PBE0-D3(BJ)//ωB97X-D3(BJ) gives the gas-phase dissociative ionization e⁻ + Mo(CO)4(NMe3) → Mo(CO)3(NMe3)⁺ + CO + 2 e⁻ (remark: not checked against measurements) a 0 K thermochemical threshold energy of 8.56 eV.
HSE gives interstitial magnesium (Mg(i)) diffusion in bixbyite indium oxide (path: the lowest for long-range travel, charge +2) (remark: not checked against measurements) a lowest principal component of the activation elastic dipole tensor, transition state minus the orientation average of the ground state (positive if the crystal expands) of -1.5 eV, an intermediate principal value of the saddle-point elastic dipole tensor relative to the orientation-averaged ground state (positive = expansive) of 9.4 eV and a largest eigenvalue of ΔPij = Pij(saddle) − ⟨Pij(ground state)⟩ averaged over orientations (positive for lattice expansion) of 12.6 eV.
DD-RSH-CAM predicts that carbon at the selenium position in 3R-indium monoselenide (Wyckoff 3a site, 3-fold coordinated by In, mean neighbour distance 2.65 Å) has a ZPL energy for electron capture by the 0 charge state of 1.09 eV, a lattice reorganization energy λ (e⁻ capture, initial q = 0) of 0.12 eV, a PL peak position for radiative electron capture by the 0 charge state of 0.97 eV and a PL FWHM (300 K, electron capture, initial charge 0) of 0.18 eV.
harmonic transition-state theory on optB88-vdW//rev-vdW-DF2 gives O–N bond scission in adsorbed NO on Mo(110) with an O precoverage of 10.7 × 10^14 cm⁻² (slab area 1.12 × 10⁻¹⁴ cm² per cell) (remark: the same calculation in rev-vdW-DF2 missed its lab check on clean surfaces' barriers; the layer rearranges into a higher form than its reference, and a lower one may exist; the layer has a lower arrangement that the search missed; the barrier may be too high, as the path starts above the reactants' lowest state; no saddle was found on the path) a log10 of the forward rate coefficient in s⁻¹ at 200 °C of 9.3, a log10 of the forward rate coefficient in s⁻¹ at 300 °C of 10.0, a log10 of the forward rate coefficient in s⁻¹ at 400 °C of 10.6 and a log10 kb (s⁻¹ per site, unit coverages) at 300 °C of -17.5.